Within DFT-HSE06, the In_Hf–F_O pair in monoclinic HfO2 (charge -1, spin 1/2, on the O site with 3 Hf at a mean 2.08 Å, about C1 symmetry, nucleus: O with 3 Hf at 2.10 to 2.16 Å and 1 In at 2.33 Å, 2.33 Å from the atom with the most spin) (remark: this charge is never the stable one) is found to have an isotropic ¹⁷O hyperfine coupling a of -118 MHz, an axial ¹⁷O hyperfine coupling b (A∥ = a + 2b) of -6.40 MHz, a quadrupole coupling eQVzz/h of ¹⁷O of -0.54 MHz, a field-gradient asymmetry η of 0.24, a net spin on the atom (in its Voronoi cell) of 0.075 electrons and a net s spin on the atom (in its PAW sphere) of 0.013 electrons.
Within DFT-r2SCAN, the N_O–Li_Ga pair in monoclinic Ga2O3 (charge +3, at a 4-fold site of Ga and a 3-fold site of O, C1 symmetry, local vibrational mode: the highest of 3, mainly a stretch of O-N) (remark: its lab check passed, but had no case like this) is found to have a harmonic wavenumber of 1407 cm-1, a harmonic wavenumber (¹⁵N in place of ¹⁴N at the defect's N) of 1380 cm-1 and a harmonic wavenumber (¹⁸O in place of ¹⁶O at an O 1.23 Å from the defect's N) of 1374 cm-1.
One Ne atom in vitreous Al3O3N (at one cell's bottleneck, in a ring of 5 Al, 1 N and 4 O atoms, centred 1.61 Å from the nearest atom of the undisturbed glass, closest contact Ne to O 2.12 Å) was studied in r²SCAN+rVV10 (remark: not checked against measurements; a learned potential made the glass), where its barrier to permeation (highest point of the easiest path through the glass, relative to the free gas) equals 2.96 eV, its barrier to diffusion (highest point of the easiest path through the glass, relative to the lowest site) equals 2.86 eV and its zero-point correction to the barrier to permeation equals 0.05 eV.
Within DD-PBE0 on HSE06 geometries, C on N's site next to Mg on B's site in BN (F-43m) (charge -1, spin 1/2, about C3v symmetry, nucleus: N with 4 B at 1.54 to 1.58 Å, 2.33 Å from the atom with the most spin, mean of 3 alike) is found to have an isotropic ¹⁴N hyperfine coupling a of 16.0 MHz, an axial ¹⁴N hyperfine coupling b (A∥ = a + 2b) of 3.10 MHz, a quadrupole coupling eQVzz/h of ¹⁴N of -0.21 MHz and a net spin on the atom (in its Voronoi cell) of 0.052 electrons.
A free-standing 1.54 nm diameter [110] nanowire of Ta (Im-3m, No. 229) (periodic cell containing 48 atoms) was studied in DFT-r2SCAN (remark: not checked against measurements; magnetic here, unlike the bulk, perhaps spuriously), where its excess energy over the bulk crystal (0 K) equals 0.839 eV/atom and its excess energy per nominal surface area (0 K) equals 2.85 J/m².
Hf0.75Zr0.25O2 (Pca2₁) doped with Ge at 6.25% of the cation sublattice (fully relaxed, single Hf23Zr7Ge2O64 SQS) was studied in r²SCAN+rVV10, where its effective coordination number of Ge equals 5.5, its mean bond length of Ge equals 1.918 Å, its effective coordination number of Hf equals 6.5, its mean bond length of Hf equals 2.120 Å, its effective coordination number of Zr equals 6.7 and its mean bond length of Zr equals 2.139 Å.
Co_Si in β-SiC (3C polytype, charge 0, spin 1/2, about Cs symmetry, nucleus: Co with 4 C at 1.93 to 1.94 Å, part of the defect and with the most spin) was studied in PBEsol on HSE06 geometries (remark: not checked against measurements; another electronic state than HSE06's), where its quadrupole coupling eQVzz/h of ⁵⁹Co equals -74.2 MHz.
Within HSE06 on r²SCAN geometries, an In atom (bonded to 5 O; 2.61 Å from the defect) at an O vacancy holding one H (charge +1; as H on metal; the missing O was bonded to 2 In and 2 Zn; nearest metals In at 1.9 Å, Zn at 2.0 Å, Zn at 2.4 Å, In at 2.6 Å and Ga at 3.5 Å) in amorphous In-Ga-Zn oxide (In:Ga:Zn = 5:1:3) (remark: such values missed their lab check, which had only other elements; a learned potential made the glass; the sign means little, as η is near 1) is found to have a quadrupole coupling C_Q of ¹¹⁵In of 256 MHz.
Li on Al's site in wurtzite AlN (P63mc) (charge 0, spin 1, about Cs symmetry, nucleus: N with 3 Al at 1.83 to 1.86 Å and 1 Li at 1.90 Å, 3.32 Å from the atom with the most spin, mean of 2 alike) was studied in DD-PBE0 on HSE06 geometries, where its isotropic ¹⁴N hyperfine coupling a equals 2.68 MHz, its axial ¹⁴N hyperfine coupling b (A∥ = a + 2b) equals 1.97 MHz, its quadrupole coupling eQVzz/h of ¹⁴N equals -0.56 MHz and its net spin on the atom (in its Voronoi cell) equals 0.086 electrons.
gaseous Mg(OH)2 (name: dihydroxomagnesium) was studied in binary-encounter-Bethe (BEB) theory on G0W0 levels//ωB97X-D3(BJ) (remark: not checked against measurements), where its total electron-impact ionization cross section at 100 eV equals 6.81 Å², its total electron-impact ionization cross section at 200 eV equals 5.60 Å², its total electron-impact ionization cross section at 500 eV equals 3.39 Å² and its total electron-impact ionization cross section at 1000 eV equals 2.08 Å².
Within a mean-field microkinetic model on RPBE//rev-vdW-DF2 (worse than guessing on published processes), thermal ALD of Mo on Mo(111) using MoO2Br2 and H2O (doses: 10 Pa for 2 s then 100 Pa for 10 s, with 5 s purges) (remark: this model missed its lab check; a real surface may go on oxidising; saturation is unsure, as dense layers rebuild the surface; no growth of Mo, with solid Mo4O11 favoured; that may be false, as this functional puts deposition too far uphill) is found to have a net Mo growth per cycle (200 °C) of 0.00 atoms/nm².
The reaction F(g) → F(surface) on clean GaAs(110) surface after uptake of 17.7 F atoms/nm² (1.35 nm² slab cell) was studied in r²SCAN+rVV10 (remark: this method missed its lab check on metals; a rebuilt layer, which a real surface needn't reach), where its mean reaction energy (from zero up to this coverage) equals -4.31 eV.
Within rev-vdW-DF2, an ordered monolayer of the amine C8H19N (R-NH2 → RNH2*, R = octyl) on bare Au(111) (3.92 molecules per nm², 2 per cell) (remark: this kind of calculation missed its lab check; such tilts were far too large; without the herringbone reconstruction; not every molecule is bonded to the surface) is found to have a mean tilt of the tails from the surface normal of 50 degrees.
gaseous GeBr3I (name: tribromoiodogermane) was studied in binary-encounter-Bethe (BEB) theory on G0W0 levels//ωB97X-D3(BJ) (remark: not checked against measurements), where its total electron-impact ionization cross section at 12 eV equals 1.17 Å², its total electron-impact ionization cross section at 15 eV equals 4.95 Å², its total electron-impact ionization cross section at 20 eV equals 10.5 Å², its total electron-impact ionization cross section at 30 eV equals 17.0 Å², its total electron-impact ionization cross section at 50 eV equals 20.9 Å² and its total electron-impact ionization cross section at 70 eV equals 20.9 Å².
Cr_Zr in monoclinic ZrO2 (P2_1/c, No. 14) (charge +1, spin 1/2, about C1 symmetry, nucleus: Cr with 6 O at 1.62 to 2.28 Å, part of the defect and with the most spin) was studied in PBEsol on HSE06 geometries (remark: transition-metal guests' couplings missed their lab check; the orbital term is left out, and may be large), where its isotropic ⁵³Cr hyperfine coupling a equals 26.3 MHz and its axial ⁵³Cr hyperfine coupling b (A∥ = a + 2b) equals 25.8 MHz.
Within r²SCAN-D4//ωB97X-D3(BJ), the gas-phase ion-pair formation e⁻ + Sc(NMe2)2(OH) → Sc(NMe2)2⁺ + OH⁻ + e⁻ (remark: not checked against measurements) is found to have a thermochemical threshold energy at 0 K of 9.01 eV.
La on Si's site with added H near the interface of nitrided SiO2 on the polar faces of 4H-SiC (d = 2.9 Å into 4H-SiC, interface 1, 4H-SiC (0001) (Si face)/nitrided SiO2) was studied in DFT-HSE06 (remark: one site in one model; one charge is only metastable; not checked against measurements), where its transition level above valence band of 4H-SiC (-1/-2) equals 3.18 eV.
Within DFT-PBEsol, LiF (Fm-3m) (in tension along [111], other stresses relaxed) (remark: past the first instability in r2SCAN) is found to have a true tensile stress (at 17.5% tensile strain) of 22.1 GPa, a true tensile stress (at 20% tensile strain) of 24.5 GPa, a true tensile stress (at 22.5% tensile strain) of 26.5 GPa, a true tensile stress (at 25% tensile strain) of 28.4 GPa, a true tensile stress (at 27.5% tensile strain) of 30.1 GPa and a true tensile stress (at 30% tensile strain) of 31.5 GPa.
Within RPBE//rev-vdW-DF2, NO adsorbed on Ir(111) precovered with 2.5 Me-amd per nm² (1.61 nm² cell, Me-amd: N,N'-dimethylacetamidinate) (remark: the same calculation in rev-vdW-DF2 missed its lab check on clean surfaces; the clean surface's cell may differ in width) is found to have a change in adsorption energy from the clean surface (positive if weaker) of -0.25 eV.
Within ωB97M-V/SMD//B3LYP-D4, the aqueous oxidation of the Si-C bond in SiF3-CH2SiH3, a cluster model of SiC or SiCO, by the HO2⁻ anion (3 additional explicit water molecules, 1 M etchant, stepwise oxidation) (remark: this method missed its lab check) is found to have a Gibbs energy of the reactant complex relative to the separated reactants (25 °C) of 24.2 kJ/mol, a Gibbs energy of the first intermediate relative to the separated reactants (adduct, 25 °C) of -34.9 kJ/mol, a Gibbs energy of the second transition state relative to the separated reactants (Si-O forms, 25 °C) of -11.4 kJ/mol, a Gibbs energy of the second intermediate relative to the separated reactants (adduct, 25 °C) of -11.5 kJ/mol and a Gibbs energy of the product complex relative to the separated reactants (25 °C) of -365.7 kJ/mol.
a 6L WSe2 stack with AbA BcB AbA CaC AbA BcB stacking (sites labeled bottom to top, uppercase for anions and lowercase for cations) was studied in r²SCAN+rVV10 (remark: not checked against measurements), where its valence band maximum relative to the vacuum above (at Γ) equals -5.097 eV, its share of the valence band maximum on layer 1 from the bottom equals 8 %, its share of the valence band maximum on layer 2 from the bottom equals 33 %, its share of the valence band maximum on layer 3 from the bottom equals 32 %, its share of the valence band maximum on layer 4 from the bottom equals 17 % and its share of the valence band maximum on layer 5 from the bottom equals 9 %.
Within DFT-r2SCAN, N diffusion along the (21-31) twin boundary in hcp Ru (remark: this method missed its lab check) is found to have an energy of the substitutional N above the most stable state of N there of 1.22 eV and an energy of the interstitial N above the most stable state of N there of 0.00 eV.
Os_Ga in alpha-GaN (charge +3, spin 1, about C3v symmetry, nucleus: Os with 4 N at 1.86 to 1.88 Å, part of the defect and with the most spin) was studied in DFT-HSE06 (remark: transition-metal guests' couplings missed their lab check; much of the isotropic part may be the PAW potential's error; the PAW potential made test molecules' isotropic parts too large; the orbital term is left out, and may be large; the isotropic part lacks core polarization; in a test radical the isotropic part was over 25% off the all-electron value), where its principal ¹⁸⁹Os hyperfine value (smallest in size) equals -219 MHz, its principal ¹⁸⁹Os hyperfine value (middle in size) equals -236 MHz and its principal ¹⁸⁹Os hyperfine value (largest in size) equals -236 MHz.
Within DFT-r2SCAN, N_O in amorphous Ga-Zn oxide (Ga:Zn = 5:1) (averaged over sites) (remark: a learned potential made the glass; not checked against measurements, and a related check on crystals missed; a single hole may be bound too weakly) is found to have an effective correlation energy U of 0.29 eV.